First-principles data

1. TiO2 in non-crystalline form, reaction Ti-O + HBr → Ti-Br + H-O of one molecule with one Ti-O bond, single site chosen for a low-energy TS and product: bond length 2.08 Å, Ti under attack bound to 5 O, departing O bound to 2 Ti with a bond angle of 143°: rev-vdW-DF2 on r2SCAN+rVV10 geometries (remark: the same calculation in r2SCAN+rVV10 missed its lab check on reaction energies; a learned potential made the glass; other bonds change too; the search is unsure in glasses with a metal; the molecule falls apart with no barrier; the attacked bond doesn't fully break) reaction energy relative to the gas-phase molecule and the pristine glass (negative = exothermic) -0.30 eV